Formula & Symmetry & System & Functional & Work function [eV] \\
\hline
VNiGe & P21/m & (001) surface, 6.7 Å film & BLYP & 4.2 \\